Within r²SCAN, CaMn$_3$Si$_2$ (P6/mmm) is found to have a mass density of 4.41 g/cm³, an E$_{hull}$ (compound itself excluded from the hull) of 99 meV per atom, an E$_{coh}$ of 3.85 eV atom⁻¹ and a density of states at the Fermi level of 0.49 per eV per atom.
Within r²SCAN, Mo$_4$NH$_2$ (Pbam) is found to have a mass density of 9.31 g/cm³, an E$_{hull}$ (compound itself excluded from the hull) of 47 meV per atom, an E$_{coh}$ of 4.72 eV atom⁻¹ and a density of states at the Fermi level of 0.39 per eV per atom.
CuAsF$_5$ (P2$_1$) was studied in r²SCAN+rVV10, where its mass density equals 4.12 g/cm³, its E$_{hull}$ (compound itself excluded from the hull) equals 23 meV per atom and its E$_{coh}$ equals 3.74 eV atom⁻¹.
Within r²SCAN+U+rVV10, Ti2SnO4 (Pmma) is found to have a mass density of 5.02 g/cm³, an E$_{hull}$ (compound itself excluded from the hull) of 67 meV per atom and a density of states at the Fermi level of 0.12 per eV per atom.
Within r²SCAN+rVV10, NbVTe$_2$ (P2/c) is found to have a mass density of 7.14 g/cm³, an E$_{hull}$ (compound itself excluded from the hull) of 163 meV per atom and an E$_{coh}$ of 4.59 eV atom⁻¹.
CuAlCrO$_4$ (C2/c) was studied in r²SCAN+U, where its mass density equals 5.02 g/cm³ and its E$_{hull}$ (compound itself excluded from the hull) equals 22 meV per atom.
Within r²SCAN+rVV10, HfFe$_3$Ag$_2$As$_4$ (Pm) is found to have a mass density of 8.67 g/cm³, an E$_{hull}$ (compound itself excluded from the hull) of 73 meV per atom, an E$_{coh}$ of 4.25 eV atom⁻¹ and a density of states at the Fermi level of 0.43 per eV per atom.
Within r²SCAN, CrFeNi2 (P4/mmm) is found to have a mass density of 8.19 g/cm³, an E$_{hull}$ (compound itself excluded from the hull) of 83 meV per atom, an E$_{coh}$ of 4.37 eV atom⁻¹ and a density of states at the Fermi level of 0.48 per eV per atom.
Within optB86b-vdW, KBiO$_2$ (Fdd2) is found to have a mass density of 6.28 g/cm³.
Ba$_3$Zn$_2$Sc$_2$As$_2$O$_5$ (I4/mmm) was studied in r²SCAN, where its mass density equals 5.74 g/cm³ and its E$_{coh}$ equals 5.20 eV atom⁻¹.
Within r²SCAN, Cu$_2$Zr$_2$O$_5$ (Immm) is found to have a mass density of 5.97 g/cm³, an E$_{hull}$ (compound itself excluded from the hull) of 165 meV per atom and an E$_{coh}$ of 6.21 eV atom⁻¹.
YGa4N5 (R3m) was studied in r²SCAN, where its mass density equals 5.97 g/cm³, its E$_{hull}$ (compound itself excluded from the hull) equals 152 meV per atom and its E$_{coh}$ equals 4.70 eV atom⁻¹.
InAlSnO$_4$ (Pnma) was studied in r²SCAN+rVV10, where its mass density equals 4.81 g/cm³, its E$_{hull}$ (compound itself excluded from the hull) equals 165 meV per atom and its E$_{coh}$ equals 5.17 eV atom⁻¹.
Within r²SCAN, LaGa$_2$ (I4$_1$/amd) (ISPIN = 1) is found to have a mass density of 6.47 g/cm³, an E$_{coh}$ of 4.00 eV atom⁻¹ and a density of states at the Fermi level of 0.574 per eV per atom.
Within r²SCAN+rVV10, RuV2O7 (Pnna) is found to have a mass density of 5.11 g/cm³, an E$_{hull}$ (compound itself excluded from the hull) of 68 meV per atom, an E$_{coh}$ of 5.71 eV atom⁻¹ and a density of states at the Fermi level of 0.10 per eV per atom.
GaHF$_4$ (Imma) was studied in r²SCAN+rVV10, where its mass density equals 4.43 g/cm³, its E$_{hull}$ (compound itself excluded from the hull) equals 107 meV per atom and its E$_{coh}$ equals 3.90 eV atom⁻¹.
SmRu2Si2 (I4/mmm) (no spin) was studied in r²SCAN, where its mass density equals 8.01 g/cm³ and its density of states at the Fermi level equals 0.419 per eV per atom.
W2MoN6 (R32) was studied in r²SCAN, where its mass density equals 10.64 g/cm³, its E$_{hull}$ (compound itself excluded from the hull) equals 84 meV per atom and its E$_{coh}$ equals 5.97 eV atom⁻¹.
SrCuIn$_5$ (Cm) was studied in r²SCAN, where its mass density equals 6.73 g/cm³, its E$_{hull}$ (compound itself excluded from the hull) equals 3 meV per atom, its E$_{coh}$ equals 2.84 eV atom⁻¹ and its density of states at the Fermi level equals 0.28 per eV per atom.
Within r²SCAN+rVV10, Sm$_5$Th$_3$Sb$_8$ (R$\bar{3}$m) is found to have a mass density of 7.98 g/cm³, an E$_{hull}$ (compound itself excluded from the hull) of 0 meV per atom and a density of states at the Fermi level of 0.39 per eV per atom.
TiCr$_2$Ir$_3$ (C2/m) was studied in r²SCAN, where its mass density equals 14.34 g/cm³, its E$_{hull}$ (compound itself excluded from the hull) equals 21 meV per atom, its E$_{coh}$ equals 6.01 eV atom⁻¹ and its density of states at the Fermi level equals 0.69 per eV per atom.
Na6Ta3Cl13 (Fm-3m) was studied in r²SCAN, where its mass density equals 3.23 g/cm³ and its E$_{coh}$ equals 3.87 eV atom⁻¹.
LiAgGeO$_2$ (Cm) was studied in r²SCAN, where its mass density equals 6.42 g/cm³, its E$_{hull}$ (compound itself excluded from the hull) equals 48 meV per atom, its E$_{coh}$ equals 4.31 eV atom⁻¹ and its density of states at the Fermi level equals 0.07 per eV per atom.
Within r²SCAN+rVV10, Y$_3$RuSb$_6$ (Pmmn) is found to have a mass density of 7.00 g/cm³, an E$_{hull}$ (compound itself excluded from the hull) of 142 meV per atom, an E$_{coh}$ of 4.44 eV atom⁻¹ and a density of states at the Fermi level of 0.45 per eV per atom.